First-principles data

LDA predicts that CuMoO4-III [P-1] (remark: not the ground state) has a DOS within ~0.4 eV of E<sub>F</sub> of 0.358 states/eV per atom and a largest atomic spin magnetic moment of 0.000 μ_B. LDA predicts that bismuth substituting for silicon (BiSi) in hexagonal tungsten silicide [P6<sub>2</sub>22] (on 1 of 18 sublattice sites) (remark: doubtful: it includes the strain energy of another functional's geometry) has an energy of substitution of 4.87 eV. LDA gives a (100)-oriented surface of HKSn [Ama2] (t<sub>film</sub> = 9.3 Å) (remark: doubtful: it includes the strain energy of another functional's geometry) a specific surface energy of 0.48 J/m^2. MS-PBEl gives aluminum substituting for platinum (AlPt) in PtTe [R-3m] (on 1 of 14 sublattice sites) (remark: doubtful: it includes the strain energy of another functional's geometry) an energy of substitution of 0.40 eV. HSE06 predicts that a (001)-oriented surface of NaCl-type thorium(IV) carbide (t<sub>film</sub> = 7.9 Å) has a DOS within ~0.2 eV of E<sub>F</sub> of 0.166 states/eV per atom. HLE17 gives neutral antisite selenium on the sulfur sublattice (SeS) in As<sub>2</sub>Rb<sub>2</sub>SSe<sub>3</sub> [P1] (periodic cell with 32 atoms) a calculated largest gap near E<sub>F</sub> of 2.042 eV and a calculated HOMO-LUMO energy gap ΔE<sub>HL</sub> of 2.042 eV. HSE06 predicts that a (10-10)-oriented surface of Cu<sub>3</sub>Ge<sub>2</sub>Sc<sub>3</sub>Si [P-62m] (t<sub>film</sub> = 16.7 Å) (remark: doubtful: it includes the strain energy of another functional's geometry) has a specific surface energy of 1.77 J/m^2. BEEF-vdW gives neutral antisite germanium on the silicon sublattice (GeSi) (site 1 of 3) in ordered Sn<sub>0.4375</sub>Ge<sub>0.375</sub>Si<sub>0.1875</sub> [Pm] (32-atom supercell, elemental reference states) (remark: doubtful: it includes the strain energy of another functional's geometry) a defect formation energy of -0.10 eV. LDA gives a neutral iodine monovacancy (VI) in H<sub>2</sub>ILiSe [Pmma] (40-atom supercell, elemental reference states) (remark: doubtful: it includes the strain energy of another functional's geometry) a defect formation energy of 3.06 eV. MACE-MPA-0 (machine-learned potential) gives a (001)-oriented surface of CoMg<sub>4</sub> [C2/c] (t<sub>film</sub> = 3.9 Å) a specific surface energy of 0.81 J/m^2. HSE06 gives a neutral oxygen monovacancy (VO) (next to 1 Fe) in Ba<sub>3</sub>FeO<sub>4</sub> [R-3c] (periodic cell with 32 atoms) an average displacement of first-nearest-neighbor atoms away from the defect site of 0.304 Å and a maximum atomic displacement in the host lattice of 0.304 Å. PBEsol gives Nb substituting for Mo (14-fold site) in Mo3Cr [P4/mmm] (1 in 24) an energy of substitution of -0.30 eV. rev-vdW-DF2 gives AgH<sub>4</sub>NS<sub>4</sub>W [I-4] a median optical transition energy E<sub>med</sub> of 4.454 eV. vdW-DF3-opt2 predicts that the (001) surface of Zr8Cu [I4/mmm] (6.3 Å film) has a work function of 3.85 eV. HSE12s+SOC predicts that PtSrZn [P-6m2] has a DOS within ~0.2 eV of E<sub>F</sub> of 0.341 states/eV per atom and a Fermi velocity averaged over the Fermi surface of 7.774 10⁵ m/s. optB88-vdW gives iridium substituting for cobalt (IrCo) (site 2 of 4) in Co<sub>3</sub>Pd<sub>2</sub> [P-6m2] (doped with 16.7% iridium) a DOS within ~0.4 eV of E<sub>F</sub> of 1.242 states/eV per atom, a degree of spin polarisation around E<sub>F</sub> of -34.83 %, a net spin magnetic moment per cell of 9.147 μ_B and a largest atomic spin magnetic moment of 1.774 μ_B. OFR2 gives a neutral gold monovacancy (VAu) (site 1 of 3) in Al<sub>3</sub>Au<sub>4</sub>La<sub>2</sub>Si [P-4m2] (30-atom supercell, elemental reference states) (remark: doubtful: it includes the strain energy of another functional's geometry) a defect formation energy of 1.90 eV. r2SCAN predicts that the (110) surface of MgNbRuAl [F-43m] (8.8 Å film) has a work function of 4.18 eV. N12 gives selenium substituting for phosphorus (SeP) (site 5 of 7) in Al<sub>5</sub>Ga<sub>2</sub>P<sub>7</sub> [R3m] (on 1 of 21 sublattice sites) a calculated largest gap near E<sub>F</sub> of 1.501 eV and a calculated HOMO-LUMO energy gap ΔE<sub>HL</sub> of 0.000 eV. r2SCAN+SOC predicts that the (010) surface of WSb2S [C2/m] (4.8 Å film) has a valence band maximum below the vacuum level of 4.37 eV. PBEsol gives Co<sub>2</sub>Ge<sub>4</sub>Zr<sub>3</sub> [C2/m] a formation energy from the elements of -0.72 eV per atom. PBEsol gives a neutral Sn vacancy in Ag2CoSn3Se8 [R-3m] (28-atom cell) a DOS within ~0.4 eV of E<sub>F</sub> of 0.489 states/eV per atom, a net spin magnetic moment per cell of 0.000 μ_B and a largest atomic spin magnetic moment of 0.000 μ_B. PBEsol gives nitrogen substituting for oxygen (NO) (site 4 of 4) in CaO<sub>6</sub>Sn<sub>2</sub>Sr [Pmn2<sub>1</sub>] (on 1 of 24 sublattice sites) (remark: doubtful: the cell isn't fully relaxed) a net spin magnetic moment per cell of 1 μ_B and a largest atomic spin magnetic moment of 0.664 μ_B. r2SCAN gives cadmium substituting for zinc (CdZn) in Y<sub>3</sub>Zn [P4/mmm] (on 1 of 8 sublattice sites) a DOS within ~0.4 eV of E<sub>F</sub> of 1.223 states/eV per atom.